Within G0W0@HSE06 with spin-orbit coupling, Ge$_5$Te$_6$ (C2/m, #12) (start: HSE06) is found to have an energy margin of the class assignment at the G0W0 level of 0.05 eV and an E$_{inv}$ (G0W0, negative for inverted bands) of 0.05 eV.

Within r²SCAN, the (310) face of ordered MgGeAs$_{1.5}$P$_{0.5}$ (C2, #5) is found to have an E$_{surf}$ of 0.77 J/m2.

Within Meep, on r²SCAN, Y$_4$RuIn$_3$ (P4/mmm, #123) (gap: HSE06) is found to have a mask-induced best-focus difference between two pitches of 13.7 nm and a dense L/S contrast of the mask of 92.3 %.

Within r²SCAN, Ti2PtN (Cmcm) is found to have a D$_{calc}$ of 10.02 g/cc, a formation energy with respect to competing phases of 22 meV per atom, a cohesive energy of the solid of 6.41 eV atom⁻¹ and a D(E$_F$) of 0.46 per eV per atom.

ScNiIrSi$_3$ (I4/mmm, #139) was studied in the Boltzmann equation for a metal (r²SCAN, scaled by Ziman's formula, with PBEsol's spin-orbit correction), where its phonon contribution to the resistivity at 77 K from Ziman's formula with the r2SCAN functional and any spin-orbit coupling (SOC) correction equals 7.15 uOhm cm.

KAuSe2 (P4/mbm) was studied in derived from AMSET without the carriers' screening of phonons (r²SCAN's bands fitted to HSE06's, with spin-orbit coupling), and from the phonons' Boltzmann equation (r²SCAN+rVV10), where its peak p-type ZT at 600 K with the lattice thermal conductivity scaled from 300 K equals 0.264.

Zr$_2$FeGe$_2$ (C2/m, #12) was studied in r²SCAN, where its formation energy equals -0.68 eV atom⁻¹.

Within HSE06, orthorhombic nickel arsenate is found to have a highest zone-centre vibrational wavenumber from HSE06, excluding the LO shift of 876 cm^-1, an absolute Raman efficiency of the dominant line above 50 cm⁻¹ at the HSE06 level of 287.3 10⁻⁹ per cm and steradian, a total Raman scattering efficiency above 50 cm⁻¹ (HSE06, LO modes excluded) of 561.5 10⁻⁹ per cm and steradian, an area of the most intense Raman band as a percentage of the total spectral area (HSE06) of 51 % and a HSE06 Raman shift of the most intense line of 848 cm^-1.

Within r²SCAN+rVV10, the (114) face of NdGaSb$_2$ (I-42d, #122) is found to have an E$_{surf}$ of 0.86 J/m2.

Within r²SCAN, Mg$_3$Ir$_2$P$_2$ (Cmcm, #63) is found to have a bulk modulus B$_0$ of 121 GPa.

Within r²SCAN, LaRu$_2$C$_2$ (Fddd, #70) is found to have a r2SCAN square-wire resistivity ρ (w = 8 nm, T = 300 K, any SOC correction included) of 62.8 uOhm cm, a Drude momentum relaxation time of electrons at 300 K in r2SCAN, with any spin-orbit coupling correction included of 5.1 fs, a phonon contribution to the resistivity at 77 K from Ziman's formula with the r2SCAN functional and any spin-orbit coupling (SOC) correction of 11.85 uOhm cm, a plasma energy ħω_p calculated with r2SCAN, including any SOC shift of 3.51 eV, a phonon-limited TCR at 300 K (r2SCAN, including any SOC correction) of 0.386 % per K and a ratio of worst-direction to best-direction resistivity in r2SCAN, after any SOC correction of 2.81.

Within r²SCANh, SiTeS (P2$_1$/c, #14) is found to have a formation energy of -0.43 eV atom⁻¹.

SrLaMnSbO6 (Pc) was studied in r²SCAN, where its maximum local magnetic moment equals 4.14 μB, its saturation magnetization equals 0.00 T and its lowest energy among non-FM spin configurations, referenced to FM equals -25 meV per magnetic atom.

AgIn$_2$AsTe$_2$ (I-4m2, #119) was studied in r²SCAN+rVV10, where its bulk modulus B$_0$ equals 49 GPa.

Within r²SCAN+U, PbCr$_2$SeO$_8$ (Cmmm, #65) is found to have a net spin moment of 0.00 μB per atom.

Cs$_2$SiH$_6$ (Fm-3m, #225) was studied in G0W0@r²SCAN, where its G₀W₀ onset energy for fast impact ionization by hot electrons equals 8.94 eV, its theoretical G₀W₀ bandgap E$_g$ entering the impact ionisation rates equals 4.86 eV, its onset energy of fast impact ionization for holes (G0W0) equals 8.2 eV and its G0W0 electron lifetime at 15 eV above the CBM equals 1.85 fs.

Within r²SCAN+rVV10, the (001) face of CsHg$_3$Bi (Cmcm, #63) is found to have an E$_{surf}$ of 0.44 J/m2.

Within r²SCAN+rVV10 with independent particles and HSE06's gap, where absorption reaches 1 per μm, BeAl$_2$SiN$_4$ (Pc, #7) (remark: by direct transitions alone, 0.19 eV above the indirect gap) is found to have a threshold energy hν for an absorption coefficient of 1 per micron of 6.61 eV.

Within r²SCAN, lanthanum monogermanide (Pnma, #62) (remark: the magnetic order is undecided) is found to have a net spin moment of 0.00 μB per atom.

Within r²SCAN, Ta6Si5 (Ibam) is found to have a D$_{calc}$ of 11.97 g/cc, a formation energy with respect to competing phases of 91 meV per atom, a cohesive energy of the solid of 6.98 eV atom⁻¹ and a D(E$_F$) of 0.44 per eV per atom.

Within r²SCAN, Sr2SnS4 (Pnma) is found to have a largest principal value of the r2SCAN BTE lattice thermal conductivity tensor at 300 K of 2.93 W/m·K.

octalithium silicate (P6$_3$cm, #185) was studied in a photodiode's simulation (drift-diffusion, with HSE06's gap and AMSET on r²SCAN's bands), where its bandwidth × quantum efficiency equals 0.00 GHz and its QE at 193 nm equals 0.00 %.

Within PBEsol+DMFT at 600 K with no U on the anions, paramagnetic, from the conductivity under 0.5 eV, Bi$_5$Fe$_2$O$_{12}$ (C2/m, #12) is found to have a plasma energy from the DMFT conductivity integrated up to 0.5 eV of 1.13 eV.

beryllium telluride (F-43m, #216) was studied in HSE06, where its theoretical energy gap equals 2.66 eV. Experimentally, it has a band gap of 2.8 eV (zinc blende, 300 K, indirect, optical reflection).

Within a photodiode's simulation (drift-diffusion, with HSE06's gap and AMSET on r²SCAN's bands), monoclinic Cu2SiS3 (Cc) is found to have a bandwidth × quantum efficiency of 0.00 GHz.

Ta$_2$AsO$_6$F (Imma, #74) was studied in r²SCAN, where its formation energy equals -2.40 eV atom⁻¹.

Within r²SCAN with independent particles and HSE06's gap, at 589 nm, TiSnO$_4$ (Cmmm, #65) (gap: HSE06, wavelength: 589, thickness: 500) is found to have a refractive index n at 589 nm (below the direct band gap) of 2.222 and a double refraction at 589 nm (if that is longer than the direct-gap wavelength) of 0.209.

La3MoO6 (R-3) was studied in HSE06 (remark: without scattering by spins), where its lattice thermal conductivity along the a axis at 300 K from the Boltzmann transport equation with HSE06 equals 7.31 W/m·K, its bb component of the lattice thermal conductivity tensor at 300 K (BTE with HSE06 force constants) equals 7.31 W/m·K, its κ$_L$ along c at 300 K (HSE06, phonon BTE) equals 4.94 W/m·K, its isotopically pure mean κ$_L$ at 300 K (HSE06, BTE) equals 6.54 W/m·K and its lattice contribution to the thermal conductivity at 300 K, maximum over all directions (Boltzmann transport, HSE06) equals 7.31 W/m·K.

NiPd2Te2 (Ibam) was studied in r²SCAN, where its net spin moment equals 0.00 μB per atom.

SrCu$_3$Ge$_4$O$_{12}$ (Im-3, #204) was studied in HSE06, where its highest zone-centre vibrational wavenumber from HSE06, excluding the LO shift equals 724 cm^-1, its integrated molar absorption coefficient of the strongest IR line at the HSE06 level equals 4886 km/mol per formula unit, its HSE06 total integrated infrared absorption intensity per unit volume equals 80.21 km/mol per Å³ and its HSE06-calculated ratio of the strongest infrared line's strength to the summed strength of all lines equals 32 %.

Within rev-vdW-DF2, TeSe$_2$ (C2, #5) is found to have a formation energy of -0.02 eV atom⁻¹.

Mn$_2$FeO$_5$ (Cmcm, #63) was studied in HSE06, where its theoretical energy gap equals 0.00 eV.